At the r²SCAN with spin-orbit coupling level, Li3ScTi4Co2Ni3Ge5 in C2 (temperature: 600, doping: 21) shows an electron conductivity effective mass at n = 10²¹ cm⁻³ and 600 K of 2.84 m₀, an n-type PF_max (600 K, τ = 10 fs) of 22.2 μW/(cm K²), a maximum n-type power factor along the best axis at 600 K (τ = 10 fs) of 40.3 μW/(cm K²), a conductivity mass for p-type doping of 10²¹ cm⁻³ at 600 K of 3.69 m₀, a (S²σ)_max for hole doping (CRTA, τ = 10 fs, T = 600 K) of 41.9 μW/(cm K²) and a maximum p-type power factor along the best axis at 600 K (τ = 10 fs) of 44.2 μW/(cm K²).